r2SCAN predicts that Rb2LiRuH6 (space group P-3m1) has a volume per atom of 15.6 Å3/atom.